formula	system	functional	remark	log10 of an upper bound on the rate constant in s⁻¹ (300 °C, in 100 Pa of N2)
gas-phase reaction Sc(Me-amd)3 → Sc(Me-amd)2 + Me-amd	Me-amd: N,N'-dimethylacetamidinate	a collision-limit estimate on r2SCAN-D4//PBE0-D3(BJ) with Lindemann falloff	not checked against measurements	-18.9